Computed values

EuMgZn in P-62m, #189; r2SCAN; V/N: 25.3 Å³/atom
GdCuAl in P-62m, #189; r2SCAN; optical dielectric constant (real part, 633 nm): -0.80; imaginary dielectric function ε2(633 nm): 22
Sc₄RhPd₂ in R-3m, #166; r2SCAN; modulus of rigidity (G): 42.9 GPa; tensile modulus: 113 GPa; Poisson's ratio: 0.31; calculated density: 6.05 g/cc; inverse volume compressibility: 101 GPa; universal anisotropy index A^U: 0.68
cobalt(II) niobate (CoNb₂O₆) in P4₂/mnm, #136; r2SCAN+U; calculated E_gap: 2.42 eV